Simulation summary

* tetragonal BaTiO3, (001)-plane biaxial strain: -3.6%: GW (G0W0 from PBE) theoretical bandgap 3.59 eV [measured: BaTiO3 (P4mm): band gap 3.3 eV (n-type)]
* YAlO3 [I4/mcm]: PBE0@PBE theoretical bandgap 6.26 eV